Calculated properties

We ran DFT-r2SCAN on hexagonal ScGaO3 [P63cm] (calculated at 300 K) and found that its frequency below which heat is carried (50%) is 77 cm-1 and its frequency below which heat is carried (90%) is 193 cm-1.
When monoclinic Y2Si4CN6 [P21/c] is calculated with DFT-r2SCAN, the nearest neighbours (Si–N) is 1.72 Å, the nearest neighbours (Si–C) is 1.87 Å and the nearest neighbours (Y–N) is 2.33 Å.
We ran DFT-r2SCAN on HfTiN2 [I41/amd] and found that its highest mode slope is 3.7 cm-1/GPa, its highest mode Gruneisen parameter is 1.83, its least Gruneisen parameter of modes from 50 cm-1 is 1.1 and its bulk modulus is 278 GPa.
When wurtzite-derived Mg2PN3 is calculated with DFT-r2SCAN, the mean on site force constant (Mg) is 176 N/m, the mean on site force constant (P) is 734 N/m and the mean on site force constant (N) is 365 N/m.